Computed values

crystal	symmetry	functional	remark	energy of mixing from SnGeO4 and TiGeO4 in the Cmmm structure [meV/atom]
Ge2O8SnTi	Immm	DFT-LDA	doubtful: it includes the strain energy of another functional's geometry	19.63